Simulation summary

[rev-vdW-DF2//r²SCAN+rVV10] CO2 adsorbed on α-cristobalite SiO2(101) with 4.9 Si-CH3 per nm², coverage 0.61 per nm², intact (remark: not checked against measurements; at best metastable, as a reacted form is lower in r2SCAN+rVV10): adsorbate binding energy Eb (more negative = stronger binding) = -0.19 eV
[HSE06-D3//r²SCAN+rVV10] NiCp2 adsorbed on Si(100)-(2×1), with one OH and one H on each dimer, and every OH on the same side of the row, coverage 0.85 per nm², intact (remark: not checked against measurements; at best metastable, as a reacted form is lower in r2SCAN+rVV10): adsorbate binding energy Eb (more negative = stronger binding) = -0.62 eV